Simulation summary

| Crystal | Space group | Method | Mean atomic volume [Å³ per atom] |
|---|---|---|---|
| CoNi₁₂Ga₃ | Im3̄m, No. 229 | r²SCAN | 11.0 |